Q: What does DFT-r2SCAN give for Ir6Ti2B (Fm-3m)?
A: The bulk modulus is 309 GPa.

Task: estimate the r2SCAN+rVV10 result for BiMg3Sb (P3m1) (remark: without spin-orbit coupling).
Answer: calculated band gap 0.43 eV

Task: estimate the DFT-r2SCAN result for Co2TiB4 (112) (Immm).
Answer: adsorption energy of O by r2SCAN -1.46 eV

Task: estimate the r2SCAN+rVV10 result for Zn2Si2AsP3 (101) (C2).
Answer: surface energy 1.10 J/m²

When Si3N4 (phase not stated) is measured, the mean surface energy is 1.8 J/m² (clean powder).
Task: estimate the DFT-r2SCAN result for alpha-Si3N4 (0001) (P31c).
Answer: surface energy 2.76 J/m²

Q: What does DFT-HSE06 give for Sn3Be8RuSi4P16 (I-4)?
A: The calculated band gap is 1.32 eV.

Task: estimate the DFT-r2SCAN result for Zn4Rh2La (I4/mmm).
Answer: volume 16.3 Å³ per atom

Q: What does DFT-HSE06 give for N3SeS4Cl5 (P21/c)?
A: The calculated least direct gap is 3.24 eV and the calculated band gap with spin-orbit coupling is 3.19 eV.